rigid-ion Morse (force field) gives BaSrZr2O6 [Pmm2] (remark: doubtful) an arithmetic mean of the Voigt and Reuss shear moduli of 101.7 GPa, an aggregate Young's modulus Y (VRH) of 257.0 GPa, a C11 of 387.0 GPa, a C12 of 78.60 GPa, a C13 of 77.21 GPa and a C33 of 387.9 GPa. PBE predicts that a nanosheet of indium(I) iodide (in-plane uniaxial ε = -0.5%, ⊥ shortest lattice translation) (remark: without LO-TO splitting) has a highest phonon wavenumber at q = 0 (without LO–TO splitting) of 101 cm⁻¹. PBE predicts that wurtzite cadmium selenide (biaxially strained by -1.6% in the (11-20) plane) has a computed lowest direct band-gap energy E_dir of 0.547 eV. Measurements on unstrained CdSe (wurtzite, P63mc) find a band gap of 1.75 eV (300 K). HSE06 predicts that ordered Mg0.5Cd0.5PbO2 [#99] has a computed energy gap of 2.3 eV.